Formula	Symmetry	Case	Theory	ΔE_sub [eV]
Hf2MnRh	P4/mmm	Cu substituting for Mn, 1 in 8	r2SCAN+rVV10	0.5
Zn2CdBeS4	R3m	sulfur-site phosphorus (P_S) (next to 1 Be and 3 Zn), 1 out of 16	GGA-PBEsol	2.4
IrRhCuSi	F-43m	Pd substituting for Cu, 1 in 8	r²SCAN	1.2
InMnTi2	P4/mmm	indium-site zinc (Zn_In), 1 out of 8	GGA-PBEsol	0.0